Calculated properties

- Au₃ScBa₂Sb₄ (#115): r2SCAN+rVV10 electronic density of states N(EF) with SO coupling 0.56 per eV per atom
- V₃Ta₂B₂ (#12): DFT-r2SCAN avg. Im ε_inter for λ from 800 to 2500 nm 32